crystal  symmetry  method  lowest zone-center optical phonon frequency (negative if imaginary) [cm^-1]
FeCo2Ni intermetallic  P4/mmm, no. 123  SevenNet-l3i5 (machine-learned potential)  154.1
Zn3STe2  I-4m2, no. 119  SevenNet-l3i5 (machine-learned potential)  50.89
Hf3CN2  C2/m, no. 12  PET-OMAD-S (machine-learned potential)  106.5
ZrSnS4 (zirconium tin sulfide)  P2/m, no. 10  PBE+D3(BJ)  38.76